Relaxed structures from a DFT study of interstitial Pt in GaAlSb2 (P-4m2)

They can include metastable forms and reference structures, such as a clean host or a free molecule. Learned potentials proposed many of the starting structures, and made any amorphous part.

A periodic cell (Al12Ga12PtSb24, charge +2, net moment 2 μB), relaxed in HSE06:
49
Lattice="-4.3383 -8.6766 -6.1288 4.3383 -8.6766 6.1288 -8.6766 4.3383 6.1288" pbc="T T T"
Pt -5.358 -8.672 -3.766
Al -6.533 -6.535 -3.089
Sb -2.187 -13.037 -1.526
Sb -2.147 -8.688 -1.5
Sb -6.469 -4.384 -1.516
Sb -2.194 -4.321 -1.549
Sb -6.468 -8.68 -1.334
Ga -4.33 -12.982 0.031
Ga -8.641 -4.354 0.018
Ga -4.324 -4.366 0.023
Ga -4.252 -8.683 0.103
Sb 0.14 -15.083 1.522
Sb 0.001 -10.839 1.55
Sb -8.604 -6.513 1.545
Sb 0.024 -6.523 1.54
Sb 0.146 -2.28 1.519
Sb -8.619 -2.173 1.524
Sb -4.33 -2.17 1.516
Sb -4.311 -10.867 1.603
Sb -4.279 -6.496 1.58
Al -2.174 -2.15 3.037
Al -2.14 -10.856 3.106
Al -6.505 -10.837 3.097
Al -10.749 -6.515 3.105
Al -6.451 -6.516 3.092
Al -2.117 -6.49 3.095
Al -10.748 -2.186 3.1
Al -6.475 -2.197 3.064
Sb -6.475 -8.682 4.627
Sb -2.154 -8.67 4.621
Sb 2.146 -8.676 4.584
Sb -6.487 -4.342 4.609
Sb -2.124 -4.297 4.609
Sb -6.525 0.003 4.563
Sb -6.49 -13.009 4.654
Ga -8.716 -0.098 6.048
Ga -4.31 -8.67 6.15
Ga -0.001 -8.665 6.147
Ga 4.3 -8.691 6.082
Ga -8.697 -8.582 6.054
Ga -8.65 -4.345 6.13
Ga -4.316 -4.329 6.11
Ga -4.452 -0.006 6.167
Sb -4.321 -6.49 7.645
Sb -0.022 -6.489 7.662
Sb -4.307 -2.186 7.66
Al -6.488 -6.498 9.167
Al -2.187 -6.478 9.201
Al -6.479 -2.169 9.177

A periodic cell (Al12Ga12PtSb24, charge +2), relaxed in HSE06:
49
Lattice="-4.3383 -8.6766 -6.1288 4.3383 -8.6766 6.1288 -8.6766 4.3383 6.1288" pbc="T T T"
Pt -5.388 -8.679 -3.735
Al -6.497 -6.465 -3.142
Sb -2.185 -13.036 -1.518
Sb -2.153 -8.681 -1.503
Sb -6.507 -4.389 -1.472
Sb -2.185 -4.318 -1.543
Sb -6.447 -8.681 -1.348
Ga -4.328 -12.99 0.024
Ga -4.322 -4.364 0.002
Ga -8.668 -4.344 0.037
Ga -4.244 -8.685 0.103
Sb 0.006 -10.862 1.544
Sb 0.025 -6.494 1.541
Sb -8.638 -2.165 1.539
Sb -4.331 -2.188 1.504
Sb 0.083 -15.017 1.586
Sb -4.314 -10.88 1.604
Sb -8.621 -6.512 1.557
Sb -4.279 -6.483 1.577
Sb 0.098 -2.337 1.58
Al -6.47 -2.206 3.047
Al -2.148 -2.217 2.985
Al -6.501 -10.857 3.095
Al -2.136 -10.88 3.097
Al -10.765 -6.524 3.106
Al -6.452 -6.504 3.075
Al -2.119 -6.475 3.092
Al -10.769 -2.168 3.094
Sb -6.491 -0.008 4.538
Sb -6.449 -8.676 4.593
Sb -2.134 -8.677 4.614
Sb 2.16 -8.675 4.587
Sb -6.491 -4.342 4.622
Sb -6.527 -13.016 4.689
Sb -2.154 -4.295 4.654
Ga -8.658 -8.608 6.006
Ga -8.672 -0.07 6.001
Ga -4.299 -8.678 6.133
Ga 0.018 -8.668 6.139
Ga 4.289 -8.676 6.125
Ga -8.66 -4.341 6.127
Ga -4.331 -4.336 6.137
Ga -4.415 0.002 6.144
Sb -4.318 -6.507 7.657
Sb -0.02 -6.487 7.66
Sb -4.306 -2.177 7.669
Al -6.485 -6.504 9.164
Al -2.173 -6.469 9.197
Al -6.477 -2.157 9.176

A periodic cell (Al12Ga12PtSb24), relaxed in HSE06:
49
Lattice="-4.3383 -8.6766 -6.1288 4.3383 -8.6766 6.1288 -8.6766 4.3383 6.1288" pbc="T T T"
Al -6.499 -6.559 -3.098
Pt -4.345 -7.609 -2.34
Sb -6.671 -8.789 -1.553
Sb -6.538 -4.375 -1.586
Sb -2.163 -13.05 -1.547
Sb -2.023 -8.775 -1.498
Sb -2.159 -4.372 -1.536
Ga -4.367 -4.394 -0.059
Ga -4.364 -8.704 -0.021
Ga -8.678 -4.343 -0.027
Ga -0.008 -4.288 0.004
Sb 0.033 -15.153 1.36
Sb -4.348 -10.883 1.469
Sb -8.67 -6.496 1.53
Sb -4.352 -6.54 1.504
Sb -8.688 -2.196 1.517
Sb -4.364 -2.238 1.482
Sb 0.002 -2.122 1.528
Sb 0.015 -10.808 1.559
Sb 0.012 -6.442 1.56
Al -6.5 -10.866 3.041
Al -2.197 -10.868 3.04
Al -2.202 -2.234 3.018
Al -10.836 -6.544 3.057
Al -6.499 -6.528 3.065
Al -2.19 -6.549 3.052
Al -10.838 -2.218 3.072
Al -6.512 -2.197 3.052
Sb -6.485 -13.051 4.545
Sb -6.494 -8.697 4.583
Sb -2.181 -8.715 4.578
Sb 2.161 -8.735 4.573
Sb -6.488 -4.355 4.597
Sb -2.167 -4.386 4.568
Sb -6.523 -0.025 4.588
Ga -4.335 -8.703 6.13
Ga -0.006 -8.741 6.102
Ga -8.671 -8.55 6.092
Ga -4.318 -4.36 6.115
Ga -0.003 -4.394 6.097
Ga -8.579 -4.27 6.222
Ga -4.418 0.007 6.204
Sb 0.024 -6.568 7.609
Sb -4.316 -6.531 7.639
Sb -4.342 -2.203 7.655
Al -6.474 -6.558 9.189
Al -2.131 -6.55 9.16
Al -6.491 -2.214 9.21
Ga -4.326 -4.345 12.185

A periodic cell (Al12Ga12PtSb24, charge -1, net moment 1 μB), relaxed in HSE06 with forces of up to 0.14 eV/Å left:
49
Lattice="-4.3383 -8.6766 -6.1288 4.3383 -8.6766 6.1288 -8.6766 4.3383 6.1288" pbc="T T T"
Al -2.215 -10.849 -3.09
Al -6.606 -6.489 -3.077
Al -2.237 -6.509 -3.086
Sb -2.19 -13.016 -1.56
Sb -6.554 -8.685 -1.577
Sb -2.177 -4.341 -1.56
Sb -6.493 -4.326 -1.54
Sb -2.214 -8.68 -1.43
Ga -8.691 -4.325 -0.085
Ga -0.052 -12.976 -0.018
Ga -4.432 -8.677 0.015
Ga -0.019 -8.671 0.042
Ga -0.04 -4.389 -0.029
Ga -4.321 -4.335 -0.011
Ga -12.314 -4.339 0.514
Sb -4.375 -10.86 1.504
Sb 0.004 -10.846 1.537
Sb -8.65 -6.612 1.475
Sb -4.366 -6.497 1.521
Sb 0.024 -6.503 1.545
Sb -4.371 -2.153 1.482
Sb -8.675 -2.048 1.491
Sb -0.09 -15.072 1.564
Sb -0.065 -2.298 1.55
Pt -10.157 -4.34 2.004
Al -6.57 -10.833 2.987
Al -2.192 -10.838 3.038
Al -2.175 -6.509 3.03
Al -6.53 -2.164 3.026
Al -2.233 -2.193 3.045
Al 2.134 -10.769 3.136
Al 2.154 -6.594 3.144
Al -6.535 -6.508 3.054
Sb -6.482 -13.017 4.458
Sb -6.573 0.009 4.539
Sb -6.568 -8.691 4.557
Sb -2.154 -8.67 4.566
Sb -2.219 -4.354 4.584
Sb -6.57 -4.33 4.568
Sb 2.406 -8.687 4.743
Ga 0.094 -8.687 6.018
Ga -4.374 -8.629 6.025
Ga -4.411 -0.055 6.04
Ga -4.396 -4.353 6.108
Ga -0.022 -4.348 6.096
Sb -4.433 -6.52 7.618
Sb -0.056 -6.538 7.59
Sb -4.42 -2.178 7.615
Al -2.233 -6.524 9.098

A periodic cell (Al12Ga12PtSb24, charge -2), relaxed in HSE06:
49
Lattice="-4.3383 -8.6766 -6.1288 4.3383 -8.6766 6.1288 -8.6766 4.3383 6.1288" pbc="T T T"
Al -2.24 -10.787 -3.145
Al -2.273 -6.565 -3.128
Al -6.606 -6.478 -3.072
Sb -2.202 -12.981 -1.603
Sb -6.524 -8.687 -1.576
Sb -2.194 -4.377 -1.592
Sb -6.503 -4.322 -1.526
Sb -2.217 -8.686 -1.4
Ga -0.061 -4.408 -0.055
Ga -8.71 -4.305 -0.072
Ga -0.086 -12.976 -0.035
Ga -4.318 -4.332 -0.014
Ga -4.406 -8.676 0.051
Ga -0.034 -8.671 0.062
Ga -12.213 -4.357 0.598
Sb -0.135 -15.073 1.528
Sb -4.38 -10.873 1.516
Sb 0.004 -10.857 1.524
Sb -8.62 -6.616 1.481
Sb -4.366 -6.483 1.54
Sb 0.027 -6.493 1.541
Sb -0.103 -2.335 1.519
Sb -4.363 -2.151 1.486
Sb -8.656 -2.014 1.513
Pt -10.139 -4.33 1.986
Al -6.576 -10.841 2.984
Al -2.183 -10.848 3.036
Al -2.165 -6.499 3.033
Al -2.224 -2.207 3.049
Al -6.519 -2.144 3.032
Al 2.117 -10.782 3.141
Al -6.532 -6.519 3.074
Al 2.145 -6.588 3.151
Sb -6.491 -13.014 4.443
Sb -6.559 0.025 4.549
Sb -6.567 -8.705 4.574
Sb -2.145 -8.669 4.558
Sb -2.227 -4.356 4.606
Sb -6.583 -4.325 4.572
Sb 2.413 -8.693 4.726
Ga 0.109 -8.69 6.008
Ga -4.359 -8.63 6.032
Ga -4.383 -0.044 6.043
Ga -4.413 -4.351 6.12
Ga -0.009 -4.354 6.094
Sb -4.446 -6.52 7.622
Sb -0.057 -6.547 7.591
Sb -4.428 -2.171 7.615
Al -2.236 -6.513 9.088

A periodic cell (Al12Ga12PtSb24, charge +4), relaxed in HSE06:
49
Lattice="-4.3383 -8.6766 -6.1288 4.3383 -8.6766 6.1288 -8.6766 4.3383 6.1288" pbc="T T T"
Pt -5.3 -8.671 -3.731
Al -6.57 -6.552 -3.123
Sb -2.189 -13.041 -1.517
Sb -2.126 -8.694 -1.48
Sb -6.47 -4.408 -1.516
Sb -2.201 -4.31 -1.539
Sb -6.426 -8.689 -1.325
Ga -4.338 -12.967 0.016
Ga -8.648 -4.358 0.018
Ga -4.332 -4.386 0.02
Ga -4.224 -8.693 0.121
Sb 0.171 -15.1 1.532
Sb -8.577 -6.522 1.537
Sb 0.184 -2.253 1.518
Sb -8.611 -2.171 1.523
Sb -4.356 -2.162 1.498
Sb -4.32 -10.881 1.622
Sb -0.002 -10.832 1.577
Sb -4.281 -6.501 1.596
Sb 0.029 -6.521 1.556
Al -2.201 -2.14 2.989
Al -2.148 -10.859 3.109
Al -6.518 -10.834 3.102
Al -10.714 -6.515 3.112
Al -6.45 -6.528 3.103
Al -2.115 -6.491 3.089
Al -10.721 -2.194 3.12
Al -6.482 -2.205 3.068
Sb -2.174 -8.669 4.624
Sb 2.122 -8.664 4.576
Sb -6.49 -4.347 4.612
Sb -2.119 -4.276 4.594
Sb -6.525 0.015 4.562
Sb -6.501 -13.011 4.679
Sb -6.482 -8.696 4.653
Ga -8.721 -0.114 6.043
Ga -0.027 -8.661 6.126
Ga 4.255 -8.684 6.06
Ga -8.71 -8.559 6.061
Ga -8.635 -4.345 6.135
Ga -4.32 -4.325 6.086
Ga -4.45 -0.01 6.146
Ga -4.316 -8.665 6.154
Sb -4.325 -6.477 7.638
Sb -0.049 -6.487 7.647
Sb -4.291 -2.192 7.647
Al -6.482 -6.493 9.162
Al -2.208 -6.47 9.196
Al -6.464 -2.154 9.161

A periodic cell (Al12Ga12PtSb24, charge -4), relaxed in HSE06 with forces of up to 0.11 eV/Å left:
49
Lattice="-4.3383 -8.6766 -6.1288 4.3383 -8.6766 6.1288 -8.6766 4.3383 6.1288" pbc="T T T"
Al -6.628 -6.436 -3.043
Sb -2.148 -4.53 -1.759
Sb -2.287 -12.854 -1.677
Sb -6.512 -8.678 -1.568
Sb -6.554 -4.306 -1.47
Sb -2.333 -8.69 -1.339
Ga -4.229 -4.318 -0.173
Ga -0.132 -12.959 -0.102
Ga -0.104 -8.673 0.104
Ga -4.455 -8.685 0.17
Ga -12.423 -4.346 0.351
Ga -7.386 -4.353 1.136
Pt -10.031 -4.418 1.281
Sb -4.386 -2.174 1.445
Sb -0.204 -15.085 1.481
Sb -0.054 -10.876 1.544
Sb -0.017 -6.454 1.53
Sb -4.377 -6.414 1.52
Sb -0.186 -2.306 1.476
Sb -8.754 -1.944 1.484
Sb -4.466 -10.888 1.607
Sb -8.755 -6.807 1.588
Al -10.987 -6.146 2.844
Al -10.966 -2.615 2.776
Al -6.592 -2.267 2.932
Al -2.198 -6.473 3.042
Al -6.575 -6.356 2.983
Al -2.23 -10.867 3.078
Al 2.115 -10.854 3.117
Al 2.122 -6.511 3.138
Al -2.276 -2.204 3.05
Al -6.63 -10.91 3.153
Sb -6.591 -8.606 4.509
Sb -6.561 -0.041 4.478
Sb -6.103 -13.027 4.607
Sb -2.133 -8.652 4.557
Sb -2.267 -4.343 4.643
Sb 2.385 -8.691 4.655
Sb -6.637 -4.308 4.656
Ga 0.117 -8.664 6.047
Ga -4.39 -8.591 5.978
Ga -8.748 -0.053 5.995
Ga -4.404 -0.089 5.991
Ga -0.013 -4.351 6.127
Ga -4.454 -4.338 6.185
Sb -4.429 -6.53 7.624
Sb -0.11 -6.539 7.647
Sb -4.414 -2.144 7.648
Al -2.276 -6.44 9.209

A periodic cell (Al12Ga12PtSb24, charge -3, net moment 1 μB), relaxed in HSE06 with forces of up to 0.11 eV/Å left:
49
Lattice="-4.3383 -8.6766 -6.1288 4.3383 -8.6766 6.1288 -8.6766 4.3383 6.1288" pbc="T T T"
Al -2.238 -10.792 -3.148
Al -2.28 -6.571 -3.13
Al -6.615 -6.47 -3.079
Sb -2.179 -12.982 -1.607
Sb -6.509 -8.689 -1.607
Sb -2.173 -4.38 -1.599
Sb -6.506 -4.322 -1.53
Sb -2.243 -8.691 -1.393
Ga -8.71 -4.298 -0.055
Ga -0.058 -12.962 -0.025
Ga -4.303 -4.332 -0.02
Ga -4.423 -8.672 0.06
Ga -0.061 -8.665 0.068
Ga -12.183 -4.357 0.653
Sb -0.145 -15.062 1.527
Sb -4.398 -10.869 1.518
Sb -0.007 -10.845 1.529
Sb -8.618 -6.611 1.463
Sb -4.379 -6.484 1.545
Sb 0.02 -6.492 1.545
Sb -0.108 -2.35 1.521
Sb -4.372 -2.142 1.477
Sb -8.658 -2.011 1.503
Pt -10.109 -4.333 2.031
Al -2.195 -10.852 3.03
Al -6.585 -10.844 2.997
Al -2.171 -6.488 3.026
Al -2.229 -2.217 3.04
Al -6.524 -2.133 3.024
Al 2.115 -10.784 3.139
Al 2.15 -6.59 3.146
Al -6.545 -6.526 3.071
Sb -6.501 -13.018 4.454
Sb -2.142 -8.665 4.532
Sb -6.625 -4.323 4.548
Sb -6.544 -8.701 4.577
Sb -2.244 -4.354 4.608
Sb -6.524 0.023 4.553
Sb 2.413 -8.695 4.729
Ga 0.102 -8.691 5.995
Ga -4.328 -8.618 6.044
Ga -4.452 -4.357 6.111
Ga -0.001 -4.352 6.086
Ga -8.707 -0.078 6.073
Ga -4.339 -0.058 6.055
Sb -0.07 -6.553 7.581
Sb -4.449 -6.515 7.624
Sb -4.428 -2.189 7.612
Al -2.237 -6.517 9.094

A periodic cell (Al12Ga12PtSb24, charge +1, net moment 1 μB), relaxed in HSE06:
49
Lattice="-4.3383 -8.6766 -6.1288 4.3383 -8.6766 6.1288 -8.6766 4.3383 6.1288" pbc="T T T"
Pt -5.442 -8.676 -3.778
Al -6.512 -6.486 -3.122
Sb -2.2 -13.027 -1.552
Sb -2.206 -4.319 -1.57
Sb -2.18 -8.676 -1.532
Sb -6.511 -4.378 -1.506
Sb -6.494 -8.676 -1.356
Ga -4.338 -12.992 0.012
Ga -4.339 -4.356 -0.005
Ga -8.679 -4.34 0.01
Ga -4.278 -8.679 0.082
Sb 0.071 -15.034 1.531
Sb -0.012 -10.852 1.51
Sb -8.645 -6.503 1.535
Sb 0.006 -6.5 1.507
Sb 0.083 -2.315 1.525
Sb -8.656 -2.165 1.515
Sb -4.337 -2.182 1.499
Sb -4.321 -10.868 1.577
Sb -4.293 -6.484 1.555
Al -6.49 -2.198 3.032
Al -2.163 -2.188 3.008
Al -2.148 -10.871 3.086
Al -6.514 -10.85 3.075
Al -10.799 -6.512 3.078
Al -6.472 -6.502 3.057
Al -2.132 -6.475 3.079
Al -10.799 -2.165 3.068
Sb -6.523 -0.007 4.528
Sb -6.531 -13.01 4.641
Sb -6.476 -8.671 4.576
Sb -2.154 -8.671 4.594
Sb 2.148 -8.674 4.573
Sb -6.509 -4.338 4.594
Sb -2.159 -4.299 4.619
Ga -8.687 -8.606 6.006
Ga -8.708 -0.067 6.005
Ga -4.32 -8.673 6.12
Ga 0 -8.667 6.133
Ga 4.292 -8.673 6.113
Ga -8.684 -4.339 6.109
Ga -4.341 -4.334 6.114
Ga -4.452 0.004 6.145
Sb -4.339 -6.502 7.635
Sb -0.027 -6.487 7.647
Sb -4.331 -2.176 7.649
Al -6.51 -6.496 9.151
Al -2.19 -6.474 9.182
Al -6.503 -2.167 9.164

A periodic cell (Al12Ga12PtSb24, charge +3, net moment 1 μB), relaxed in HSE06:
49
Lattice="-4.3383 -8.6766 -6.1288 4.3383 -8.6766 6.1288 -8.6766 4.3383 6.1288" pbc="T T T"
Pt -5.337 -8.676 -3.732
Al -6.537 -6.514 -3.134
Sb -2.187 -13.04 -1.516
Sb -2.139 -8.688 -1.491
Sb -6.486 -4.4 -1.496
Sb -2.192 -4.313 -1.543
Sb -6.437 -8.686 -1.331
Ga -4.332 -12.978 0.023
Ga -8.659 -4.354 0.024
Ga -4.325 -4.376 0.011
Ga -4.232 -8.69 0.116
Sb -8.6 -6.517 1.547
Sb 0.027 -6.509 1.548
Sb 0.145 -2.293 1.547
Sb -8.623 -2.17 1.527
Sb -4.345 -2.173 1.5
Sb 0.13 -15.063 1.556
Sb -4.318 -10.88 1.616
Sb 0.001 -10.842 1.56
Sb -4.28 -6.492 1.587
Al -2.18 -2.172 2.988
Al -2.141 -10.869 3.104
Al -6.511 -10.846 3.101
Al -10.736 -6.519 3.112
Al -6.452 -6.517 3.09
Al -2.117 -6.482 3.09
Al -10.741 -2.183 3.107
Al -6.478 -2.205 3.058
Sb -6.466 -8.686 4.626
Sb -2.156 -8.671 4.618
Sb 2.141 -8.67 4.583
Sb -6.491 -4.344 4.615
Sb -2.133 -4.285 4.623
Sb -6.509 0.003 4.552
Sb -6.516 -13.015 4.682
Ga -8.685 -8.575 6.034
Ga -8.699 -0.096 6.023
Ga -4.306 -8.67 6.144
Ga -0.007 -8.664 6.13
Ga 4.271 -8.68 6.092
Ga -8.647 -4.341 6.13
Ga -4.325 -4.328 6.109
Ga -4.433 -0.005 6.146
Sb -4.321 -6.49 7.645
Sb -0.038 -6.49 7.653
Sb -4.3 -2.185 7.658
Al -6.483 -6.496 9.161
Al -2.194 -6.47 9.198
Al -6.471 -2.156 9.169

A periodic cell (Al12Ga12PtSb24, charge +2), relaxed in HSE06:
49
Lattice="-4.3383 -8.6766 -6.1288 4.3383 -8.6766 6.1288 -8.6766 4.3383 6.1288" pbc="T T T"
Al -6.563 -6.522 -3.053
Sb -2.202 -13.01 -1.536
Sb -6.47 -8.699 -1.525
Sb -2.154 -8.717 -1.467
Sb -6.449 -4.364 -1.504
Sb -2.116 -4.341 -1.492
Ga -4.333 -8.708 0.032
Ga -4.285 -4.363 0.009
Ga -8.573 -4.38 0.054
Sb -8.68 -6.568 1.528
Sb -4.288 -6.53 1.527
Sb 0.046 -6.527 1.537
Sb -8.653 -2.194 1.545
Sb -4.322 -2.193 1.532
Sb -4.367 -10.875 1.604
Sb 0.003 -10.888 1.583
Sb 0.022 -2.171 1.572
Sb 0.042 -15.203 1.671
Al -6.577 -10.864 3.048
Al -6.495 -6.499 2.963
Al -2.175 -10.877 3.097
Al -10.819 -6.493 3.081
Al -2.123 -6.528 3.059
Al -10.765 -2.193 3.141
Al -6.487 -2.189 3.057
Al -2.168 -2.177 3.064
Sb -2.122 -8.691 4.602
Sb 2.166 -8.703 4.571
Sb -6.508 -4.381 4.593
Sb -2.15 -4.355 4.583
Sb -6.49 0.005 4.59
Sb -6.392 -13.179 4.668
Sb -6.408 -8.559 4.669
Pt -7.558 -10.874 5.336
Ga 0.03 -8.722 6.114
Ga -8.702 -8.63 6.069
Ga -8.645 -4.377 6.141
Ga -4.325 -4.363 6.07
Ga -0.016 -4.33 6.132
Ga -8.626 0.001 6.137
Ga -4.315 -0.01 6.079
Ga -8.69 4.255 6.072
Ga -4.238 -8.694 6.166
Sb -4.345 -6.497 7.636
Sb 0.016 -6.531 7.61
Sb -4.342 -2.191 7.6
Al -2.169 -6.552 9.082
Al -6.481 -6.551 9.196
Al -6.462 -2.173 9.188

A periodic cell (Al12Ga12PtSb24, charge +2, net moment 2 μB), relaxed in DD-RSH-CAM:
49
Lattice="-4.3383 -8.6766 -6.1288 4.3383 -8.6766 6.1288 -8.6766 4.3383 6.1288" pbc="T T T"
Pt -5.36 -8.673 -3.765
Al -6.528 -6.536 -3.085
Sb -2.195 -4.321 -1.556
Sb -2.188 -13.037 -1.533
Sb -2.149 -8.688 -1.507
Sb -6.468 -4.384 -1.522
Sb -6.478 -8.68 -1.34
Ga -4.329 -12.982 0.032
Ga -8.64 -4.354 0.017
Ga -4.324 -4.366 0.023
Ga -4.258 -8.683 0.1
Sb 0.135 -15.082 1.526
Sb 0.025 -6.522 1.546
Sb 0.143 -2.282 1.523
Sb -8.619 -2.174 1.531
Sb -4.326 -2.17 1.524
Sb -4.311 -10.865 1.609
Sb 0 -10.84 1.556
Sb -8.603 -6.513 1.552
Sb -4.277 -6.497 1.586
Al -2.17 -2.148 3.04
Al -2.14 -10.856 3.108
Al -6.505 -10.837 3.098
Al -10.751 -6.515 3.102
Al -6.449 -6.516 3.091
Al -2.116 -6.489 3.096
Al -10.751 -2.185 3.097
Al -6.473 -2.198 3.064
Sb -6.489 -13.009 4.647
Sb -6.475 -8.681 4.622
Sb -2.154 -8.669 4.616
Sb 2.147 -8.677 4.579
Sb -6.488 -4.343 4.604
Sb -2.122 -4.297 4.602
Sb -6.525 0.003 4.554
Ga -8.715 -0.096 6.048
Ga 0 -8.664 6.147
Ga 4.303 -8.691 6.084
Ga -8.698 -8.585 6.055
Ga -8.651 -4.346 6.131
Ga -4.315 -4.329 6.109
Ga -4.311 -8.671 6.151
Ga -4.454 -0.006 6.168
Sb -4.321 -6.489 7.652
Sb -0.018 -6.49 7.671
Sb -4.306 -2.187 7.666
Al -6.488 -6.498 9.166
Al -2.186 -6.476 9.201
Al -6.478 -2.17 9.177

A periodic cell (Al12Ga12PtSb24, charge +2), relaxed in DD-RSH-CAM:
49
Lattice="-4.3383 -8.6766 -6.1288 4.3383 -8.6766 6.1288 -8.6766 4.3383 6.1288" pbc="T T T"
Pt -5.39 -8.678 -3.738
Al -6.496 -6.478 -3.127
Sb -2.187 -4.318 -1.552
Sb -2.188 -13.037 -1.527
Sb -2.157 -8.68 -1.512
Sb -6.504 -4.388 -1.48
Sb -6.462 -8.681 -1.349
Ga -4.326 -12.991 0.026
Ga -4.321 -4.363 0.004
Ga -8.666 -4.344 0.033
Ga -4.251 -8.684 0.098
Sb 0.004 -10.862 1.549
Sb 0.024 -6.494 1.546
Sb -8.635 -2.166 1.546
Sb -4.325 -2.187 1.516
Sb 0.084 -15.026 1.582
Sb -4.313 -10.877 1.611
Sb -8.621 -6.51 1.566
Sb -4.276 -6.484 1.585
Sb 0.1 -2.328 1.576
Al -6.467 -2.205 3.047
Al -2.146 -2.205 2.999
Al -6.499 -10.855 3.094
Al -2.136 -10.879 3.098
Al -10.767 -6.523 3.102
Al -6.451 -6.504 3.074
Al -2.117 -6.476 3.094
Al -10.77 -2.169 3.089
Sb -6.494 -0.007 4.533
Sb -6.45 -8.675 4.59
Sb -2.133 -8.677 4.61
Sb 2.162 -8.677 4.581
Sb -6.493 -4.342 4.616
Sb -2.151 -4.295 4.646
Sb -6.521 -13.015 4.676
Ga -8.662 -8.612 6.009
Ga -8.676 -0.066 6.004
Ga -4.298 -8.678 6.133
Ga 0.021 -8.668 6.14
Ga 4.296 -8.676 6.121
Ga -8.664 -4.341 6.126
Ga -4.329 -4.336 6.133
Ga -4.422 0.002 6.148
Sb -4.318 -6.506 7.663
Sb -0.015 -6.488 7.671
Sb -4.307 -2.178 7.677
Al -6.486 -6.503 9.162
Al -2.172 -6.47 9.196
Al -6.478 -2.161 9.175

A periodic cell (Al12Ga12PtSb24), relaxed in DD-RSH-CAM:
49
Lattice="-4.3383 -8.6766 -6.1288 4.3383 -8.6766 6.1288 -8.6766 4.3383 6.1288" pbc="T T T"
Al -6.498 -6.559 -3.102
Pt -4.345 -7.608 -2.341
Sb -2.162 -13.052 -1.553
Sb -6.67 -8.786 -1.556
Sb -6.537 -4.377 -1.593
Sb -2.025 -8.772 -1.5
Sb -2.16 -4.375 -1.542
Ga -4.368 -4.396 -0.059
Ga -4.365 -8.707 -0.021
Ga -8.677 -4.343 -0.027
Ga -0.007 -4.285 0.004
Sb 0.033 -15.145 1.364
Sb -4.349 -10.885 1.476
Sb -8.67 -6.494 1.536
Sb -4.351 -6.542 1.509
Sb -8.686 -2.196 1.523
Sb -4.365 -2.24 1.488
Sb 0.002 -2.119 1.535
Sb 0.014 -10.806 1.567
Sb 0.011 -6.439 1.567
Al -6.5 -10.867 3.042
Al -2.198 -10.869 3.039
Al -2.203 -2.234 3.019
Al -2.19 -6.551 3.052
Al -10.837 -6.544 3.059
Al -6.498 -6.529 3.065
Al -10.839 -2.219 3.069
Al -6.512 -2.198 3.053
Sb -6.485 -13.053 4.54
Sb -6.493 -8.698 4.577
Sb -2.181 -8.717 4.573
Sb 2.161 -8.736 4.568
Sb -6.489 -4.357 4.59
Sb -2.166 -4.386 4.562
Sb -6.523 -0.026 4.582
Ga -4.335 -8.702 6.131
Ga -0.007 -8.742 6.102
Ga -8.67 -8.546 6.09
Ga -4.317 -4.359 6.114
Ga -0.002 -4.394 6.098
Ga -8.579 -4.269 6.223
Ga -4.418 0.006 6.204
Sb 0.024 -6.569 7.614
Sb -4.315 -6.529 7.645
Sb -4.342 -2.203 7.661
Al -6.473 -6.561 9.189
Al -2.131 -6.551 9.16
Al -6.491 -2.216 9.21
Ga -4.325 -4.341 12.187

A periodic cell (Al12Ga12PtSb24, charge -1, net moment 1 μB), relaxed in DD-RSH-CAM with forces of up to 0.20 eV/Å left:
49
Lattice="-4.3383 -8.6766 -6.1288 4.3383 -8.6766 6.1288 -8.6766 4.3383 6.1288" pbc="T T T"
Al -2.217 -10.849 -3.088
Al -6.61 -6.489 -3.075
Al -2.24 -6.509 -3.086
Sb -2.19 -13.02 -1.568
Sb -6.552 -8.685 -1.583
Sb -2.177 -4.338 -1.567
Sb -6.491 -4.324 -1.548
Sb -2.22 -8.68 -1.435
Ga -8.691 -4.325 -0.087
Ga -0.051 -12.975 -0.019
Ga -4.434 -8.677 0.019
Ga -0.02 -8.671 0.041
Ga -0.037 -4.39 -0.031
Ga -4.32 -4.335 -0.012
Ga -12.318 -4.339 0.509
Sb -4.375 -10.862 1.511
Sb 0.009 -10.846 1.545
Sb -8.656 -6.609 1.475
Sb -4.367 -6.495 1.529
Sb -4.374 -2.151 1.484
Sb -8.681 -2.051 1.492
Sb -0.096 -15.073 1.568
Sb 0.028 -6.502 1.553
Sb -0.07 -2.299 1.557
Pt -10.162 -4.34 2.004
Al -6.572 -10.832 2.985
Al -2.19 -10.838 3.036
Al -2.174 -6.509 3.03
Al -6.533 -2.165 3.023
Al -2.238 -2.193 3.046
Al 2.136 -10.761 3.145
Al -6.539 -6.507 3.053
Al 2.156 -6.603 3.152
Sb -6.484 -13.017 4.447
Sb -6.571 0.009 4.531
Sb -6.567 -8.691 4.551
Sb -2.147 -8.67 4.561
Sb -2.219 -4.354 4.579
Sb -6.571 -4.33 4.561
Sb 2.436 -8.686 4.756
Ga 0.106 -8.687 6.013
Ga -4.37 -8.628 6.024
Ga -4.409 -0.057 6.04
Ga -4.397 -4.353 6.109
Ga -0.021 -4.349 6.096
Sb -4.439 -6.52 7.625
Sb -0.057 -6.541 7.593
Sb -4.425 -2.18 7.623
Al -2.236 -6.525 9.094
